Computed values

At the DFT (r2SCAN) level, an In atom (bonded to 4 O; to 5 O without the defect; 2.30 Å from the defect) at an O vacancy (charge +2; the missing O was bonded to 2 In and 1 Zn; nearest metals In at 2.2 Å, In at 2.3 Å, Zn at 2.5 Å, Zn at 2.9 Å and Ga at 3.5 Å) in a-InGaZnO (In:Ga:Zn = 2:1:2) (remark: such values missed their lab check, which had only other elements; a learned potential made the glass) shows a quadrupole coupling C_Q of ¹¹⁵In of 250 MHz and a field-gradient asymmetry η of 0.66. According to optB88-vdW on rev-vdW-DF2 geometries, an ordered monolayer of the silanetriol C11H24O3Si (O-H* + R-Si(OH)3 → O-Si(OH)2R* + H2O, R = undec-10-enyl) on fully OH-capped 4H-SiC(0001) surface, one OH per topmost Si (areal density 4.07 nm⁻², 1-molecule supercell) (remark: not checked against measurements; on the hexagonally stacked one of this polytype's two terraces; the silanes aren't cross-linked) has a reaction energy per molecule (from the uncoated surface and the gas, negative if favourable) of -1.64 eV. At the optB88-vdW//rev-vdW-DF2 level, the reaction Co(iPr-dad)2(g) + 10 H2(g) → Co(s) + 4 HCN(g) + 12 CH4(g) (iPr-dad: 1,4-diisopropyl-1,4-diazabutadiene) (remark: this method missed its lab check, putting depositions too far uphill) shows an electronic reaction energy of -3.24 eV, a reaction free energy with each gas at 1 bar (200 °C) of -7.20 eV, a reaction free energy with each gas at 1 bar (300 °C) of -8.16 eV and a reaction free energy with each gas at 1 bar (400 °C) of -9.08 eV. At the transition-state theory with Eckart tunneling on PW6B95-D3(BJ)//ωB97X-D3(BJ) level, the formation of Mo(N(CH<sub>3</sub>)<sub>2</sub>)F<sub>4</sub> and Al(N(CH<sub>3</sub>)<sub>2</sub>)2F from MoF<sub>5</sub> and Al(N(CH<sub>3</sub>)<sub>2</sub>)3 via gas-phase ligand exchange (remark: not checked against measurements; in ωB97M-V at 300 °C it's limited by collisions, so only an upper bound; a lower saddle may exist; overstated, as the saddle lies below the reactants; the pair may be trapped as a complex) shows a log10 of the rate constant in cm³ molecule⁻¹ s⁻¹ (100 °C, high-pressure limit) of -9.6, a log10 of the rate constant in cm³ molecule⁻¹ s⁻¹ (200 °C, high-pressure limit) of -9.6, a log10 of the rate constant in cm³ molecule⁻¹ s⁻¹ (300 °C, high-pressure limit) of -9.5 and a log10 of the rate constant in cm³ molecule⁻¹ s⁻¹ (400 °C, high-pressure limit) of -9.5.